According to r2SCAN meta-GGA, Ce₅AgSn₃(101̄0) (P6₃/mcm) (Sn termination above Ce) has an out-of-plane displacement of outer tin atoms (positive away from the slab centre) of -0.06 Å. According to r2SCAN meta-GGA, a (100)-oriented ZnNi$_2$Ge surface (Fm$\bar{3}$m, no. 225) (a half-occupied layer of ZnGe termination above 2 Ni) has an out-of-plane displacement of outer zinc atoms (positive away from the slab centre) of -0.10 Å and an out-of-plane displacement of outer germanium atoms (positive away from the slab centre) of -0.10 Å. According to r²SCAN+rVV10, UTe₄Br₅(0 1 0) (P1̄) (Br termination above Br and Te) has an out-of-plane displacement of outer bromine atoms (positive away from the slab centre) of -0.28 Å. At the r2SCAN meta-GGA level, the (101) surface of Ca2Ir2In (Immm) (ending in half a plane of In over Ca) shows an out-of-plane displacement of outer indium atoms (positive away from the slab centre) of -0.24 Å. At the r²SCAN+rVV10 level, a (100)-oriented Ge$_5$Te$_4$S surface (Imm2, no. 44) (Ge$_5$Te$_4$S termination above Ge$_5$Te$_4$S) shows an out-of-plane displacement of outer sulfur atoms (positive away from the slab centre) of -0.69 Å. According to r2SCAN meta-GGA, a (110)-oriented chalcopyrite GaCuS$_2$ surface (GaCuS2 termination above GaCuS2) has an out-of-plane displacement of outer gallium atoms (positive away from the slab centre) of -0.51 Å and an out-of-plane displacement of outer copper atoms (positive away from the slab centre) of -0.49 Å. According to r2SCAN meta-GGA, a (10$\bar{1}$1)-oriented TaZrC$_2$ surface (R$\bar{3}$m, no. 166) (a half-occupied layer of Zr termination above C) has an out-of-plane displacement of outer zirconium atoms (positive away from the slab centre) of -0.09 Å. According to r2SCAN meta-GGA, a (010)-oriented ZnP$_4$O$_{11}$ surface (P$\bar{1}$, no. 2) (a half-occupied layer of O termination above O, a half-occupied layer of O and P$_2$O$_2$) has an out-of-plane displacement of outer oxygen atoms (positive away from the slab centre) of -0.38 Å.